First-principles data

With r2SCAN molecular dynamics, we obtain for the recoil ejection of HfF from the surface of amorphous HfO2 with 6.7 OH per nm², then modified (OH replaced by F: 1.7 per nm²) (kick along the outward normal to the group HfF as a whole, which has 5 Hf-O bonds to the surface and whose Hf lies 3.22 Å below the highest atom, 1.19 nm² cell at 0 K, one trajectory after a recoil of 17.91 eV) (remark: may be off, as the trajectory didn't conserve energy well; a learned potential made the glass) a polar emission angle of HfFO(OH) on clearing the surface of 16 degrees, an E∥ of HfFO(OH) as it clears the surface of 0.19 eV, an E_kin (rot. + vib.) of the outgoing HfFO(OH) as it escapes the surface of 0.84 eV, a slab KE as the HfFO(OH) fragment clears the surface of 2.80 eV and a maximum atomic displacement in the slab as the HfFO(OH) clears the surface of 0.72 angstrom.
With r2SCAN molecular dynamics, we obtain for the recoil ejection of InF from the surface of clean amorphous InGaZnO4 after addition of HF at 7.7 nm⁻² (8.361 eV kick of the InF group as a whole away from the surface along its normal, attached through 3 In-O and 2 In-F bonds, In 1.80 Å below the topmost atom, 1.16 nm² cell at 0 K, one trajectory) (remark: may be off, as the trajectory didn't conserve energy well; a learned potential made the glass) a polar emission angle of InF2(OH) on clearing the surface of 19 degrees, an E∥ of InF2(OH) as it clears the surface of 0.04 eV, an E_kin (rot. + vib.) of the outgoing InF2(OH) as it escapes the surface of 0.96 eV, a slab KE as the InF2(OH) fragment clears the surface of 1.08 eV and a maximum atomic displacement in the slab as the InF2(OH) clears the surface of 2.27 angstrom.
With r2SCAN molecular dynamics, we obtain for the recoil ejection of MoN from the surface of N/Mo(110) at a coverage of 7.2 atoms/nm² (single trajectory, E_recoil = 16.71 eV, whole-group kick of MoN (shared ligands counted) outward along the normal, 10 Mo-Mo + 1 Mo-N + 2 N-Mo anchoring bonds, Mo depth 1.01 Å below the highest atom, 0.84 nm² cell at 0 K) a trajectory angle to the surface normal upon detachment of the molybdenum of 23 degrees, a tangential kinetic energy of the molybdenum atom as it breaks free of the surface of 0.44 eV, a slab kinetic energy at the moment of Mo escape of 1.77 eV and a largest slab-atom displacement at the moment the ejected Mo comes clear of 1.48 angstrom.